DFT results

Sb diffusion in bulk hcp Ru by RPBE (remark: the same calculation in r2SCAN missed its lab check) -> energy of the substitutional Sb above the most stable state of Sb there 0.00 eV, energy of the pair of substitutional Sb and a vacancy on Ru sites above the most stable state of Sb there 2.03 eV